* (101) surface of α-cristobalite SiO₂ with a single-silanol density of 4.9 nm⁻², surface O atom (bonded to H and Si, and to La of the adsorbate; 0.1 Å above the adsorbate-free surface's top heavy atom) beside intact adsorbed La(iPrCp)3, adsorbed at an areal density of 0.61/nm²: HSE06 ΔSCF on r²SCAN+rVV10 geometries (remark: its lab check passed, but had no case like this) O 1s core ionization energy (relative to the vacuum level of the surface with no adsorbate, calibrated using one experimental peak) 538.63 eV, oxygen 1s core-electron binding energy shift (ΔCEBE) from the same level in the substrate 0.68 eV